First-principles data

Formula, Case, Functional, Remark, Result
unsupported 6-cation-layer HfO₂ (110) slab cleaved from the tetragonal P42/nmc phase, "Miller indices referred to a 3.6 × 3.6 × 5.2 Å cell, 1×2 surface cell, clean surfaces, symmetry-constrained", r2SCAN+rVV10, not checked against measurements; keeps its phase only while its symmetry is held, surface energy (mean of both faces) 2.20 J/m²; energy relative to the bulk monoclinic (P21/c) phase 724.0 meV per cation; energy above the lowest structure found for this film 126 meV per cation; magnitude of the difference between its faces' vacuum levels 0.00 eV
a free-standing (110) film of 7 cation layers cut from polar orthorhombic (Pca21) ZrO2, "polar axis c, bare", LDA on r2SCAN+rVV10 geometries, not checked against measurements, surface energy (mean of both faces) 1.84 J/m²; energy relative to the bulk monoclinic (P21/c) phase 650.8 meV per cation; energy of the crystal that it was cut from relative to the bulk monoclinic (P21/c) phase 40.1 meV per cation; magnitude of the difference between its faces' vacuum levels 0.14 eV